cleavage of the Si-N bond in Si(NH<sub>2</sub>)F<sub>2</sub>-N(SiH<sub>3</sub>)<sub>2</sub> (Si3N4 cluster model) by aqueous HF in the presence of HCl, 3 extra explicit H2O, [preassociated etchant] = 1 M, associative mechanism by r²SCAN-D4/SMD//B3LYP-D4 (remark: this method missed its lab check; a structure keeps a stray imaginary mode; probably overstates the barrier, as another protonated group would leave first; ωB97M-V's Si-N barriers are far below those from measured etch rates) => effective activation Gibbs energy at 25 °C (maximum rise above the lowest preceding minimum, reactants included) 31.0 kJ/mol, log10 of the Eyring rate constant per bond (s⁻¹) at 25 °C and 1 M preassociated etchant 7.4
bare CoSi2(111), ending in a Si-Co-Si trilayer, surface Si atom (bonded to 3 Co and 2 Si, and to Cl of the adsorbate; level with the adsorbate-free surface's top heavy atom; one of 2 alike) beside intact adsorbed GaCl3, coverage 0.91 per nm² by r²SCAN+rVV10 (remark: partly dissociated, with a bond stretched by over 18%; at best metastable, as a reacted form is lower) => shortest Si–Co bond 2.25 Å, distance from Si to its farthest bonded Co neighbor 2.29 Å, shortest Si-Si bond distance 2.56 Å, Si-Si bond length (max) 2.57 Å, substrate–adsorbate bond distance d(Si–Cl) 2.23 Å
(001)-oriented tetragonal P4mm BaTiO<sub>3</sub> sandwiched between SrO-terminated SrRuO<sub>3</sub>(001) (bottom) and Ag(001) (top), with the electrodes shorted, 17 cation planes thick, ending in TiO2, cubic perovskite SrRuO3 and fcc Ag strained to fit the film, abrupt single-domain model, polarized away from the top interface, reached by spontaneous reversal from the opposite polarity, at the interface that the polarization points away from by r²SCAN+rVV10 (remark: not checked against measurements) => out-of-plane separation Δz between the film's outermost cations and the electrode's terminating plane 2.51 Å, intralayer buckling of the electrode's 1st layer 0.00 Å, Bader charge per unit area of the electrode half nearer the interface 1.29 e/nm², average Bader charge per O atom in the film's outermost O layer -1.23 e, maximum vertical offset Δz of the film's O from its outermost cations (positive toward the electrode) 0.17 Å
clean (100)-oriented TiN surface, surface Ti atom (bonded to H and 5 N; 0.1 Å above the adsorbate-free surface's top heavy atom) beside the adsorbed product of the step N2H4 → NHNH2* + H* (N2H4 dissociates at a bond to H), adsorbed at an areal density of 0.86/nm² by RPBE ΔSCF on r²SCAN+rVV10 geometries (remark: its lab check passed, but had no case like this; the program warned about the relaxation's electronic state; the product may have lower forms) => Ti 2p3/2 CLS relative to the substrate component 0.20 eV
short-circuited thin-film capacitor of (001)-oriented P4mm KNbO<sub>3</sub> contacted by the SrO planes of two SrMoO<sub>3</sub>(001) electrodes, 17 cation planes thick, ending in NbO2, cubic perovskite SrMoO3 strained to fit the film, started as one domain, polarity named as it started by TASK on r²SCAN+rVV10 geometries (remark: not checked against measurements; the film split into two opposed domains, so its polarization and field are only means; sensitive to the k-mesh; carriers spilled into the film in r2SCAN+rVV10, so barriers and fields reflect a pinned band edge, not the interface; rough, as the potential in the film isn't linear) => out-of-plane electric field E<sub>z</sub> inside the film (negative if antiparallel to P) 0.0 MV/cm
GaN (gallium(III) nitride), defect pair of Ga-site Ca and Ga-site Cd, spin magnetic moments of 1 and 0 μB in charge states -1 and -2, respectively, metastable in charge state -2 by DD-r²SCAN (remark: the pair isn't bound at some charges) => ΔQ (-1/-2) 2.09 amu^½ Å, maximum atomic displacement between charge states -1 and -2 0.17 Å
the gas-phase dissociative ionization e⁻ + AlCl(SMe) → AlCl + SMe⁺ (rearranged) + 2 e⁻ by ωB97M-V//ωB97X-D3(BJ) (remark: not checked against measurements) => thermochemical threshold at 0 K 9.46 eV
amorphous InZnO_x (In/Zn = 1/2), In atom (bonded to 6 O; 3.06 Å from the defect) at interstitial H (charge -1; as a hydroxyl; nearest metals Zn at 2.4 Å, Zn at 2.5 Å, In at 2.9 Å, Zn at 3.0 Å and In at 3.1 Å) by r2SCAN meta-GGA (remark: such values missed their lab check, which had only other elements; a learned potential made the glass; it may ionize in a larger cell; metals trap two of the electrons, and in HSE06 such forms are almost never as stable as charge +1; includes a lasting rearrangement of the glass) => ¹¹⁵In NQCC (C_Q) 145 MHz, EFG tensor asymmetry 0.55